Computed values

crystal & space group & system & theory & remark & result \\
\hline
M-phase (P21/c) ZrO₂ (001) film with 6 layers of metal ions and vacuum on both sides & - & p(2×1), clean surfaces, 1 Ti on Zr sites per 54 Å², dopants one cation layer below the surface & r²SCAN+rVV10 & not checked against measurements & solution energy (taking up rutile TiO2 and giving off monoclinic ZrO2) 0.052 eV per Ti; change on doping in the vacuum-level step (face near the dopants minus far face) 0.03 eV \\
A-lanthanum oxide & - & Al–Y complex (Al_La–Y_La), charge +1, spin 1/2, about C1 symmetry, nucleus: O with 1 Y at 2.30 Å, 3 La at 2.41 to 2.50 Å and 1 O at 2.47 Å, 2.47 Å from the atom with the most spin & DFT-HSE06 & a lower, rearranged state exists & isotropic ¹⁷O hyperfine coupling a -35.7 MHz; axial ¹⁷O hyperfine coupling b (A∥ = a + 2b) -33.4 MHz; quadrupole coupling eQVzz/h of ¹⁷O -3.51 MHz; field-gradient asymmetry η 0.13; net spin on the atom (in its Voronoi cell) 0.203 electrons; net s spin on the atom (in its PAW sphere) 0.006 electrons \\
dissociation of adsorbed CH₃CH(CH₂)CH₃ into adsorbed CH₃C(CH₂)CH₃ and H on the Al/Ru-terminated RuAl(110) surface & - & - & harmonic transition-state theory on RPBE//rev-vdW-DF2 & - & log10 of the forward rate constant in s⁻¹ (200 °C) 12.5; log10 of the forward rate constant in s⁻¹ (300 °C) 12.6; log10 of the forward rate constant in s⁻¹ (400 °C) 12.7; log10 of the backward rate constant in s⁻¹ (300 °C, per site at unit coverages) 8.7 \\
α-Ga₂O₃ (R-3c) doped with Ti on 1.56% of the Ga sites (6.5×10²⁰ cm⁻³) & - & periodic array of neutral dopants, at the undoped r2SCAN lattice, site symmetry 1 & DFT-r2SCAN & not checked against measurements; another form is close in energy, and other methods may prefer it & mean linear lattice strain if the cell were freed 0.069 %; lattice strain along c if the cell were freed 0.086 %; lattice strain perpendicular to c if the cell were freed 0.061 %; linear lattice strain per dopant density 1.07 Å³; calculated change in the band gap from the dopants' lattice strain alone -0.023 eV \\
amorphous In-Zn oxide (In:Zn = 5:1) & - & In atom (bonded to 5 O; 3.41 Å from the defect) at interstitial H (charge -1; as H on metal; nearest metals Zn at 1.8 Å, In at 2.0 Å, In at 3.3 Å, In at 3.3 Å and In at 3.4 Å) & LAK on r²SCAN geometries & such values missed their lab check, which had only other elements; a learned potential made the glass; usually not the lowest form at this charge & quadrupole coupling C_Q of ¹¹⁵In 222 MHz \\
amorphous InGaO_x (In/Ga = 1/2) & - & O atom (bonded to 3 Ga; 3.87 Å from the defect) at an O vacancy (charge 0; the missing O was bonded to 1 In and 2 Ga; nearest metals In at 1.6 Å, Ga at 1.7 Å, Ga at 2.4 Å, Ga at 3.2 Å and Ga at 3.7 Å) & LAK on r²SCAN geometries & such values missed their lab check; a learned potential made the glass & quadrupole coupling C_Q of ¹⁷O 6.24 MHz \\
CH₃CH(CH₃)OH* → CH₃CH(CH₂)OH* + H* on Ru(0001) at a precoverage of 1.3 COD per nm² & - & 1.59 nm² cell, cod: 1,5-cyclooctadiene & optB88-vdW//rev-vdW-DF2 & the same calculation in rev-vdW-DF2 missed its lab check on clean surfaces' barriers & activation barrier from the adsorbed reactant 0.85 eV \\
4H-silicon carbide & - & As–Mg complex (As_Si–Mg_Si), 4H polytype, charge +1, spin 1, on the hexagonal site of Si and the quasi-cubic site of Si, about Cs symmetry, nucleus: Si with 4 C at 1.86 to 1.90 Å, 1.86 Å from the atom with the most spin & r²SCAN on HSE06 geometries & - & net spin on the atom (in its Voronoi cell) 0.001 electrons \\
cristobalite-like germanium diselenide & I-42d, tetragonal & Be incorporated on the Ge sublattice (Be_Ge) & r²SCAN+rVV10 & - & Bader charge of the Be atom (defect charge 0) 1.63 e; Bader charge of the Be atom (defect charge -2) 1.63 e \\
N3≡Ga• dangling bond near the HfO₂/GaN(0001) interface & - & 0.7 Å into the GaN from interface 1, the Ga face, (0001), of GaN against HfO2, total charge 0, reaction: Ga• + NH3 → Ga-NH2 + H & LC-ωPBE + transition-state theory with a kT/h prefactor & one path at one site in one model; the released atom ends up bonded, not free; the path may cross electronic states; an end point may not be fully relaxed; may include a change elsewhere in the stack; more than one step, with one saddle converged; the products have a lower arrangement; the end differs between HSE06 and r2SCAN; not checked against measurements & log10 of the zero-point-corrected reverse rate per second (at 125 °C) 0.4; log10 of the zero-point-corrected reverse rate per second (at 400 °C) 5.7 \\
bare Pt(111) & - & ordered monolayer of the phosphonic acid C11H25O3P (R-PO(OH)2 → RPO3H* + ½ H2, R = undecyl), 3.75 molecules per nm², 1 per cell & rev-vdW-DF2 & - & number of gauche bonds in the tails 0 per cell; mean number of bonds to the surface 2 per molecule; mean bond length from the molecule's O to the surface's Pt 2.17 Å \\
the aqueous cleavage of the Si-O bond of Si(OSiH3)F2-OSiH3 (a cluster model of SiO2) by OH⁻ & - & 4 further explicit waters, etchant at 1 mol/L, associative path & PBE0-D3(BJ)/SMD//B3LYP-D4 & this method missed its lab check; the change with temperature is unreliable & log10 of the Eyring rate per bond in s⁻¹ (80 °C, 1 mol/L of etchant) 4.0 \\
InGaZnO₄ quenched into the amorphous state at 3 K ps⁻¹ & - & Ga atom (with a share of the trapped electrons; neighbours O at 1.83 and 1.90 Å; H at 1.65 Å; nearest metal In at 2.86 Å; 1.37 Å from the defect) at an O vacancy with one H 2.3 Å away (charge -1; as H on metal; the missing O was bonded to 2 In and 1 Ga; the metals nearest to the vacant site are Ga at 1.4 Å, In at 1.8 Å, In at 2.2 Å, Ga at 3.3 Å and Zn at 3.5 Å) & DFT-r2SCAN & not checked against measurements; a learned potential made the glass; metals trap two of the electrons, and in HSE06 such forms are almost never as stable as charge +1; without the cell's charged background, about 0.2 eV higher per unit of positive charge; with the core hole its sign may differ & initial-state Ga 1s binding-energy shift (relative to its element's mean in the defect-free film) 0.28 eV; initial-state Ga 1s binding-energy shift (relative to the same atom without the defect) 0.33 eV \\
Al-for-Sn substitution in a freestanding monolayer of SnO & - & - & DFT-HSE06 & - & most stable charge with Fermi level in mid gap 1 e; highest stable charge 1 e; lowest stable charge -1 e \\
bare Ni(111) & - & ordered monolayer of the phosphonic acid C6H7O3P (R-PO(OH)2 → RPO3* + H2, R = phenyl), 3.21 molecules per nm², 1 per cell & BEEF-vdW on rev-vdW-DF2 geometries & not checked against measurements; uncertain by about 0.2 μB & change in the ferromagnetic slab's spin moment on coating 0.5 μB per molecule \\
amorphous mixed oxide of indium, gallium and zinc in the atomic proportions 4:2:3 & - & In atom (bonded to 5 O; 3.89 Å from the defect) at an O vacancy holding two H (charge 0; as two H on metals; the missing O was bonded to 1 In, 1 Ga and 2 Zn; nearest metals Ga at 1.6 Å, Zn at 1.9 Å, In at 2.5 Å, Zn at 2.7 Å and Zn at 3.4 Å) & DFT-r2SCAN & not checked against measurements; a learned potential made the glass; with the core hole its sign may differ & initial-state In 1s binding-energy shift (relative to its element's mean in the defect-free film) 0.01 eV; initial-state In 1s binding-energy shift (relative to the same atom without the defect) -0.10 eV \\
baddeleyite (zirconia) & - & La–Si complex (La_Zr–Si_Zr), charge -1, atom: Si with 4 O at 1.63 to 1.69 Å, part of the defect & r²SCAN ΔSCF & such values missed their lab check; the frozen core may make Si's shifts 10 to 20% too large & core-level Si 2p binding-energy shift (relative to Si on Zr's site at charge 0) -0.37 eV; initial-state part of the Si 2p shift (relative to Si on Zr's site at charge 0) -0.41 eV; final-state (screening) part of the Si 2p shift (relative to Si on Zr's site at charge 0) 0.04 eV \\
ordered Hf₀.₅Zr₀.₅O₂ & Pc, monoclinic & Al–Ti complex (Al_Hf–Ti_Hf), polar orthorhombic phase, Hf and Zr in alternate (001) planes, charge 0, spin 1/2, about C1 symmetry, nucleus: O with 1 Al at 1.87 Å, 1 Zr at 2.25 Å and 1 Ti at 2.71 Å, with the most spin & r²SCAN on HSE06 geometries & a lower, rearranged state exists; in a test radical the isotropic part was over 25% off the all-electron value & isotropic ¹⁷O hyperfine coupling a -89.2 MHz; axial ¹⁷O hyperfine coupling b (A∥ = a + 2b) -107 MHz \\
amorphous In-Ga-Zn oxide (In:Ga:Zn = 5:1:3) & - & O atom (neighbours Ga at 1.84 Å (which has 4 O), Zn at 1.94 Å (4 O), Zn at 2.20 Å (5 O), Zn at 2.40 Å (5 O); 3.26 Å from the defect) at an O vacancy (charge +2; the missing O was bonded to 2 In and 2 Zn; nearest metals Zn at 2.4 Å, In at 2.6 Å, Zn at 2.6 Å, In at 2.7 Å and In at 3.3 Å) & HSE06 on r²SCAN geometries & such values missed their lab check; a learned potential made the glass; includes a lasting rearrangement of the glass & quadrupole coupling C_Q of ¹⁷O 3.18 MHz; field-gradient asymmetry η 0.64 \\
the reaction SiH4* + F* → SiH3* + HF* on Si-terminated tetragonal WSi2(112) precovered with 16.9 F per nm² & - & 1.24 nm² cell & optB88-vdW//rev-vdW-DF2 & the same calculation in rev-vdW-DF2 missed its lab check on clean surfaces' barriers; the surface itself rearranges; the layer rearranges into a lower form than its reference; the layer has a lower arrangement that the search missed; the layer rearranges into a higher form than its reference, and a lower one may exist; may include a further rebuilding of the surface & activation barrier from the separately adsorbed reactants 2.55 eV \\
the reaction CH3CH* → CH2CH* + H* on Rh(100) & - & - & rev-vdW-DF2 & this method missed its lab check & activation barrier from the adsorbed reactant 0.49 eV \\
Pd substituted at the Ir position in non-crystalline Ir₄₅Ta₅₅ & - & site average & DFT-r2SCAN & not checked against measurements; a learned potential made the glass; only 2 sites gave a value & substitution energy (against bulk Pd and bulk Ir) 0.60 eV \\
cuprous oxide & Pn-3m, cubic & Mg incorporated on the Cu sublattice (Mg_Cu), net magnetization 1 μB (q = 0), 0 μB (q = -1), metastable geometry for q = 0 & DFT-r2SCAN & one charge would lose its carrier to a band & mass-weighted displacement ΔQ between the charge states (0/-1) 2.51 amu^½ Å; largest displacement of an atom between the charge states (0/-1) 0.16 Å \\
Si₃N₄ on the polar planes of GaN & - & Si atom (bonded to 4 N at 1.69 to 1.81 Å; 1.7 Å from the defect's centre; 3.0 Å into the amorphous Si3N4 from the interface at the N face (000-1) of GaN) at an N vacancy (charge +3; 4.0 Å into the amorphous Si3N4 from the interface at the N face (000-1) of GaN) in a stack & HSE06 ΔSCF & atoms' shifts narrowly missed their lab check; one small model of the interface; the frozen core made Si's shifts 12% too large in test molecules & core-level Si 2p binding-energy shift (relative to the same atom without the defect) 2.14 eV \\